Simulation summary

r²SCAN+rVV10 predicts that CuPt-ordered In0.5Ga0.5P in R3m has a ρ of 4.50 g cm⁻³, a formation energy ΔE_cp relative to the most competing phases of 41 meV atom⁻¹ and an E_coh of 3.59 eV/atom.
r2SCAN gives anti-ThCr2Si2-type La2BiO2 a ρ of 7.28 g cm⁻³, a formation energy ΔE_cp relative to the most competing phases of -101 meV atom⁻¹, an E_coh of 6.09 eV/atom and a total DOS at the Fermi energy of 0.15 per eV per atom.